Simulation summary

formula  space group  case  functional  remark  result  experiment
chalcopyrite-type ZnGeP2  -  Rh_Zn, 10% Rh doping  r2SCAN  -  calculated widest gap near the Fermi level 0.591 eV; calculated gap between filled and empty levels 0.000 eV  undoped ZnGeP2 (chalcopyrite, I-42d): band gap 2.2 eV (0 K, direct)
tetragonal BeAg2GeO4  I-4, #82  Mg_Ag (site 2 of 2), sublattice concentration 1/8  r2SCAN  -  lattice constant a 4.916 Å; lattice constant c 7.721 Å; mean distance from the doped site to its 4 nearest neighbours 2.151 Å; change in volume per atom -1.210 %  -
(100)-oriented tetragonal CaCo2As2 surface  P4/nmm, #129  8.1 Å slab  PBEsol  -  mean distance to the nearest neighbour 2.402 Å; distance between the film's outermost nuclei 6.636 Å; shortest distance between two atoms 2.230 Å  -
(110)-oriented cubic K2NaRhF6 surface  Fm-3m, #225  11.8 Å slab  r2SCAN+SOC  -  ionization potential 5.28 eV  -
monoclinic RbInBr2  C2/c, #15  -  optPBE-vdW  doubtful: it relaxed to a cell whose proportions differ from the given one's by over 8%  mean electron mass 0.59 electron masses  -
(0001)-oriented rhombohedral TaRu3 surface  R-3m, #166  21.9 Å slab  r2SCAN  -  surface energy 2.39 J/m²  -
hexagonal ZnS  -  C_Zn, sublattice concentration 1/24  HSE06  doubtful: it includes the strain energy of another functional's geometry  substitution energy 6.90 eV  -
orthorhombic Sc3InN4  Cmmm, #65  neutral V_N (site 1 of 4), supercell of 32 atoms  HSE06  -  calculated widest gap near the Fermi level 1.159 eV; calculated gap between filled and empty levels 0.000 eV  -
tetragonal Ga5NP4  I-4, #82  -  GFN1-xTB (tight binding)  -  bulk modulus 71 GPa  -
tetragonal TaNb5W2  I4/mmm, #139  -  WC  -  density of states within about 0.2 eV of the Fermi level 1.086 states/eV per atom  -
rhombohedral K3LaBr6  R-3, #148  Sr_K (site 1 of 2), sublattice concentration 1/12  DSH  doubtful  net spin moment of the cell 1 μB  -
trigonal YScCu2Ga2  P-3m1, #164  Zr_Sc, sublattice concentration 1/6  r2SCAN+SOC  doubtful: it includes the strain energy of another functional's geometry  substitution energy 0.26 eV  -
rhombohedral BaNiCu2  R3m, #160  -  r2SCAN  -  lattice constant a 4.196 Å; lattice constant c 16.14 Å  -
TiTa2Mo  Immm  (010) surface, 4.6 Å film  HSE06  -  density of states within about 0.2 eV of the Fermi level 1.092 states/eV per atom  -
BaRhGe3  I4mm  (100) surface, 9.0 Å film  LDA  -  work function 3.43 eV  -
monoclinic ScCr2W3  Cm, #8  -  r2SCAN+rVV10  -  density of states within about 0.4 eV of the Fermi level 0.738 states/eV per atom; energy of mixing from ScCr5 and ScW5 in the C2/m structure -4.215 meV/atom  -
Mo2Si3C5  Cm  -  PBEsol+DMFT  -  largest lasting moment of a d shell in the paramagnet 0.183 μB; largest instantaneous moment of a d shell 1.737 μB  -
(110)-oriented tetragonal Ca4ZrPd5 surface  P4/mmm, #123  9.7 Å slab  r2SCAN  doubtful  density of states within about 0.2 eV of the Fermi level 0.503 states/eV per atom  -
(110)-oriented tetragonal InAu2Sb surface  P4/mmm, #123  11.2 Å slab  MS-B86bl  -  density of states within about 0.2 eV of the Fermi level 0.406 states/eV per atom  -
monoclinic CaCrMoO6  Cm, #8  -  BLYP  doubtful: it includes the strain energy of another functional's geometry  energy of formation -2.38 eV per atom  -
Ge3SiC4  Cm  (010) surface, 16.3 Å film  PBEsol  -  mean distance to the nearest neighbour 1.764 Å; distance between the film's outermost nuclei 15.66 Å; shortest distance between two atoms 1.406 Å  -
monoclinic Ni5Ge  C2/m, #12  -  PBEsol+DMFT  -  largest lasting moment of a d shell in the paramagnet 0.197 μB; largest instantaneous moment of a d shell 1.020 μB; mass enhancement of the quasiparticles 1.770  -
(110)-oriented tetragonal CoPt2Cu surface  P4/mmm, #123  5.7 Å slab  HLE17  -  net moment 0.67 μB per atom  -
trigonal BaIrSbO6  P312, #149  -  HISS  -  hole mass (harmonic mean over directions) 2.459 m_e; largest spin moment on one atom 1.107 μB  -